Crystal & Symmetry & Case & Functional & Distance from the N defect atom to the nearest Al site of the perfect lattice [Å] \\
\hline
orthorhombic Al$_3$Ni & No. 62 & rearranged defect that replaces one Al with N & r2SCAN & 1.56 \\